Computed values

monoclinic (P21/c) ZrO2 with Yb on 6.25% of the cation sites and compensating vacancies on 1.56% of the O sites, stress-free, one quasi-random Zr30Yb2O63 cell by r2SCAN+rVV10 -> average Bader charge of Yb 2.19 e, average Bader charge of Zr 2.68 e, average Bader charge of O -1.35 e